[rVV10] MnFeS2 (No. 115) (remark: doubtful): incompressibility = 32 GPa
[r2SCAN] Cs3Cl2I (No. 164): average volume per atom = 48 A^3/atom
[PET-OMat-S (machine-learned potential)] BeZn3S4 (P-43m): incompressibility = 74 GPa
[r²SCAN+SOC] TaNbWMo (No. 139): near-Fermi-level density of states (DOS, window half-width ≈ 0.2 eV) = 0.641 states/eV per atom
[PBEsol] FeCo4Al3 (No. 123), using the FeCo4Ga3 cell parameters (remark: without LO-TO splitting): top zone-centre optical mode = 394 cm-1
[r2SCAN] Na3La3S3Te2Se (No. 8) (remark: doubtful): m_e* = 0.66 m_e
[r2SCAN] LaLuY2O6 (No. 6), under uniaxial strain of +1% in the [100] direction: average volume per atom = 14 A^3/atom
[MACE-MPA-0 (machine-learned potential)] Y6Pd2LiHg3 (No. 107): incompressibility = 63 GPa
[MS0] HfNb2VN4 (No. 156): near-Fermi-level density of states (DOS, window half-width ≈ 0.2 eV) = 0.223 states/eV per atom
[r2SCAN] InHgBi2Sb2 (No. 6): average Sb-site bond length (6 nearest neighbors) = 3.089 Å
[PBEsol] BaLaZn2Si2 (P-3m1), +1% biaxial strain in the (0001) plane: average volume per atom = 24 A^3/atom
[HSE06] InGa3P3Sb (No. 156), +1.6% (11-20) biaxial strain, out-of-plane dimension fixed: computed bandgap = 0.3 eV
[r2SCAN] Mg3ZnO4 (No. 156), +1.5% (0001) biaxial strain, out-of-plane dimension fixed: strain energy = 4.909 meV/atom, direction-averaged in-plane stress σ_ip (positive for tension) = 4.533 GPa
[HSE06] Ag2SeO4 (No. 70): computed min. direct gap = 2.273 eV
[SevenNet-0+D3(BJ) (machine-learned potential)] LiAg3TiSeS3 (No. 160): ΔH_f = -0.6 eV/atom
[PET-OMAD-S (machine-learned potential)] GeSiC (No. 44), under uniaxial strain of +1.5% in the [100] direction: average volume per atom = 14 A^3/atom
[HSE06] InBiTa2O8 (No. 2): average volume per atom = 13 A^3/atom
[r²SCAN-L] SrAl2H2 (No. 164): computed bandgap = 0.0 eV
[LDA] MoCuAl4 (No. 139) (remark: without LO-TO splitting): top zone-centre optical mode = 421 cm-1
[PET-OMat-S (machine-learned potential)] Cd3ZnS3Te (No. 156): ΔH_f = -0.6 eV/atom
[HSE06] MnZn2CoSe4 (No. 111): maximum site-projected spin moment = 4.416 Bohr magnetons, alloy formation enthalpy from the P-43m parent compounds MnCo3Se4 and MnZn3Se4 = -5.589 meV/atom
[SevenNet-l3i5+D3(BJ) (machine-learned potential)] CsNaO (No. 129): softest optical mode frequency at q = 0 (negative if unstable) = 31.98 cm-1
[GAM] La2Ag2ZnHgGa4 (No. 21): ΔH_f = -0.2 eV/atom
[HSE06] Na2ScAsS4 (No. 10), using the Na2ScSbS4 cell parameters: computed bandgap = 2.0 eV